{"compound": "clean Ir(111)", "system": "F atom (bonded to N; one of 3 alike) of intact adsorbed NF3, θ = 0.98 nm⁻²", "method": "r²SCAN+rVV10", "remark": "at best metastable, as a reacted form is lower", "bond length F-N [Å]": 1.40, "height above the adsorbate-free surface's top heavy atom [Å]": 2.8}
{"compound": "Si0.5Ge0.5(100)-(2×1), with one H on each dimer atom", "system": "F atom (in F2N; bonded to N; one of 2 alike) of reacted NF3 (split into F2N (on Ge) and F (on Si)), coverage 0.82 per nm²", "method": "r²SCAN+rVV10", "remark": "one random arrangement of the alloy; other products may be lower", "bond length F-N [Å]": 1.43, "height above the adsorbate-free surface's top heavy atom [Å]": 2.4}